First-principles data

1. amorphous In-Ga oxide (In:Ga = 1:2), O atom (of a hydroxyl; neighbours In at 2.10 Å (which has 5 O), In at 2.15 Å (6 O); H at 0.979 Å; 0.98 Å from the defect) at interstitial H (charge -1; as a hydroxyl; nearest metals Ga at 2.5 Å, In at 2.6 Å, Ga at 2.7 Å, In at 2.7 Å and In at 3.5 Å): LAK ΔSCF on r²SCAN geometries (remark: a learned potential made the glass; metals trap two of the electrons, and in HSE06 such forms are almost never as stable as charge +1; includes a lasting rearrangement of the glass; without the cell's charged background, about 0.2 eV higher per unit of positive charge) O 1s core-level shift (CLS) from the mean O binding energy in the pristine film 0.49 eV
2. a-In–Ga–Zn–O with cation ratio In:Ga:Zn = 4:1:1, O atom (of a hydroxyl; neighbours In at 2.12 Å (which has 6 O), Zn at 2.13 Å (5 O), In at 2.31 Å (6 O); H at 0.973 Å; 0.97 Å from the defect) at interstitial H (charge -1; as a hydroxyl; nearest metals In at 2.5 Å, Zn at 2.6 Å, In at 2.7 Å, In at 2.7 Å and In at 3.0 Å): LAK ΔSCF on r²SCAN geometries (remark: a learned potential made the glass; it may ionize in a larger cell; metals trap two of the electrons, and in HSE06 such forms are almost never as stable as charge +1; without the cell's charged background, about 0.2 eV higher per unit of positive charge) O 1s core-level shift (CLS) from the mean O binding energy in the pristine film 0.98 eV
3. TiN(001)/m-HfO2(010)/TiN(001) stack with 3.7 extra O atoms per nm², O atom (bonded to 3 Hf at 2.07 to 2.27 Å; 2.3 Å from the defect's centre; 4.7 Å into the monoclinic HfO2(010) from the electrode's outer plane) at an O vacancy (4.3 Å into the monoclinic HfO2(010) from the electrode's outer plane) in a stack: PBEsol ΔSCF on r²SCAN geometries (remark: atoms' shifts narrowly missed their lab check; one small model of the interface; includes a wider rearrangement of the stack; the shift's zero is unsure by a few tenths of an eV) O 1s binding energy shift referenced to the average in defect-free monoclinic HfO2(010) at 3–5.5 Å from the metal 0.03 eV, O 1s ΔBE, initial-state part (ref. mean line 3–5.5 Å from the metal in defect-free m-HfO2(010)) 0.15 eV, core-hole screening contribution to the O 1s BE shift, referenced to the average over sites 3–5.5 Å from the metal in defect-free m-HfO2(010) -0.12 eV
4. InGaZnO4 in #10, substitutional tungsten impurity at the indium site next to a fluorine interstitial defect, Ga and Zn ordered in rows, charge +2, on the In site with 6 O at 2.17 to 2.23 Å, atom: O with 1 W at 1.75 Å, 1 Zn at 2.08 Å and 1 F at 2.24 Å, 1.8 Å from the defect: HSE06 ΔSCF on r²SCAN geometries (remark: such values missed their lab check) ΔEB(O 1s) relative to the same site in the perfect lattice 1.33 eV, ΔEB(O 1s) relative to the perfect-crystal O site average 1.09 eV
5. β-Si3N4(0001) with 6.0 F and 6.0 NH per nm², O atom (in C4H12HfO4; bonded to C and Hf; one of 2 alike) of reacted Hf(OMe)4 (turned into C4H12FHfO4 (with F from the slab, on Si)), θ = 0.67 nm⁻²: PBEsol ΔSCF on r²SCAN+rVV10 geometries (remark: not checked against measurements; other products may be lower) O 1s binding energy shift relative to O bonded to C and Hf in gas-phase Hf(OMe)4 -0.71 eV
6. amorphous In-Ga-Zn oxide (In:Ga:Zn = 5:1:6), O atom (neighbours Zn at 2.05 Å (which has 4 O), In at 2.08 Å (5 O), In at 2.17 Å (6 O), In at 2.18 Å (6 O)), defect-free, quenched sample 1: HSE06 ΔSCF on r²SCAN geometries (remark: not checked against measurements; a learned potential made the glass) O 1s core-level shift (CLS) from the mean O binding energy in the pristine film 0.02 eV
7. a-SiO2 on a-InGaZnO4 (model 2), O atom (bonded to 1 Si at 1.60 Å and 1 Zn at 1.91 Å with an angle of 124°; 3.2 Å from the defect's centre; 0.1 Å into the amorphous SiO2 from the interface) at an O vacancy with added 2 F (charge 0; 1.5 Å into the amorphous InGaZnO4 from the interface) in a stack: PBEsol ΔSCF on HSE06 geometries (remark: atoms' shifts narrowly missed their lab check; one small model of the interface; includes a wider rearrangement of the stack) O 1s BE shift vs. the same atom without the defect -0.65 eV, ΔEB^initial(O 1s) vs. the same atom without the defect -0.83 eV, final-state (screening) contribution to the O 1s binding energy shift relative to the same atom in the defect-free structure 0.18 eV
8. adsorbate-free Ir(111), O atom (bonded to O, and to Ir of the surface; one of 2 alike) of intact adsorbed O3, θ = 0.98 nm⁻²: RPBE ΔSCF on r²SCAN+rVV10 geometries (remark: not checked against measurements; at best metastable, as a reacted form is lower) O 1s binding energy shift relative to O bonded to O in gas-phase O3, after adding the work function of the adsorbate-free surface -5.62 eV
9. bare, unpassivated (100) TiN, O atom (bonded to H and C; donating an H bond to N) of intact adsorbed HCOOH, θ = 0.86 nm⁻²: r²SCAN ΔSCF on r²SCAN+rVV10 geometries (remark: not checked against measurements; at best metastable, as a reacted form is lower) binding-energy shift ΔEb of the O 1s photoemission peak after adding the work function of the surface without adsorbates, taking O attached to H and C in gas-phase HCOOH as zero -4.61 eV, initial-state part of the O 1s shift (relative to O bonded to H and C in gaseous HCOOH, after adding the adsorbate-free surface's work function) -0.85 eV, final-state (screening) part of the O 1s shift (relative to O bonded to H and C in gaseous HCOOH, after adding the adsorbate-free surface's work function) -3.76 eV
10. monoclinic HfO2(001) on amorphous SiO2, O atom (bonded to 1 H at 0.96 Å and 3 Hf at 2.18 to 2.28 Å; bonded to the added H; 4.5 Å into the monoclinic HfO2 from the interface) at interstitial H (charge +1; 4.8 Å into the monoclinic HfO2 from the interface) in a stack: r²SCAN ΔSCF on HSE06 geometries (remark: atoms' shifts narrowly missed their lab check; one small model of the interface) O 1s BE shift vs. the same atom without the defect 2.51 eV
11. bare RuAl(110), O atom (bonded to H and C) of intact adsorbed hexafluoroacetylacetone (enol), coverage 1.00 per nm²: r²SCAN ΔSCF on r²SCAN+rVV10 geometries (remark: not checked against measurements) core-level O 1s binding-energy shift (relative to O bonded to H and C in gaseous Hhfac, after adding the adsorbate-free surface's work function) -2.94 eV, initial-state part of the O 1s shift (relative to O bonded to H and C in gaseous Hhfac, after adding the adsorbate-free surface's work function) -0.87 eV, final-state (screening) part of the O 1s shift (relative to O bonded to H and C in gaseous Hhfac, after adding the adsorbate-free surface's work function) -2.07 eV
12. (101) surface of α-cristobalite SiO2 with Si-CH3 groups at a coverage of 4.9 nm⁻², O atom (in C5H8O2; bonded to H and C; donating an H bond to O) of reacted acetylacetone (enol) (turned into C6H11O2 (with CH3 from the slab, on Si)), θ = 0.61 nm⁻²: HSE06 ΔSCF on r²SCAN+rVV10 geometries (remark: not checked against measurements; other products may be lower) core-level O 1s binding-energy shift (relative to O bonded to H and C in gaseous Hacac) -0.95 eV